Simulation summary

Formula  Space group  Functional  Remark  Formation energy per atom [eV per atom]
GaBa2Si3  No. 25  mBEEF  -  -0.4
Al4NP2Bi  No. 25  r2SCAN+rVV10  doubtful: it includes the strain energy of another functional's geometry  -0.4
ordered Cd0.5Hg0.5S0.5Te0.5  No. 25  PET-OMAD-S (machine-learned potential)  -  -0.3
Ir2NbTiY  No. 119  r2SCAN+D3(BJ)-ATM  -  -0.8